* one vanadium atom on an unsupported 1H-WSe2 monolayer with two neighbouring selenium vacancies on the upper side, adsorbed from above, 79-atom sheet supercell: HSE06+rVV10 on r²SCAN+rVV10 geometries E_HOMO vs. vacuum level on the side with the atom -5.26 eV, LUMO energy relative to the vacuum level on the atom's side -3.88 eV
* one Cd atom on free-standing monolayer 1H-WS2 with two neighbouring S vacancies in the upper face, where it lands from above, in a periodic sheet of 79 atoms: HSE06+rVV10 on r²SCAN+rVV10 geometries E_HOMO vs. vacuum level on the side with the atom -5.31 eV, LUMO energy relative to the vacuum level on the atom's side -4.45 eV
* single Ga atom on freestanding 1H-MoTe2 monolayer with one Te vacancy in the top Te layer, adsorbed from above, 62-atom sheet supercell: HSE06+rVV10 on r²SCAN+rVV10 geometries E_HOMO vs. vacuum level on the side with the atom -5.25 eV, LUMO energy relative to the vacuum level on the atom's side -4.46 eV
* Zr single atom + 21.8° 5/7 tilt GB (N-N bonds) in free-standing h-BN monolayer, adsorbed from above, 96-atom sheet supercell: HSE06+rVV10 on r²SCAN+rVV10 geometries (remark: the cell has a second, opposite boundary) E_HOMO vs. vacuum level on the side with the atom -3.40 eV, LUMO energy relative to the vacuum level on the atom's side -2.13 eV